Computed values

[r2SCAN+rVV10] triclinic C18H18ClFeN in P-1, #2: mean Bader charge on nitrogen atoms = -1.25 e, mean Bader charge on hydrogen atoms = 0.06 e, mean Bader charge on iron atoms = 0.83 e, mean Bader charge on carbon atoms = -0.02 e, mean Bader charge on chlorine atoms = -0.28 e
[r²SCAN] La2SnO5 in Pbam: mean Bader charge on lanthanum atoms = 2.12 e, mean Bader charge on tin atoms = 2.47 e, mean Bader charge on oxygen atoms = -1.34 e
[r²SCAN] tetragonal Ca2MgNi3As4 in P-4m2, #115: mean Bader charge on calcium atoms = 1.42 e, mean Bader charge on magnesium atoms = 1.60 e, mean Bader charge on nickel atoms = -0.19 e, mean Bader charge on arsenic atoms = -0.97 e